DFT results

[PBEsol] orthorhombic Ti5TaRu6 (001) surface [Immm], 13.0 Å thin film: computed E_g = 0.00 eV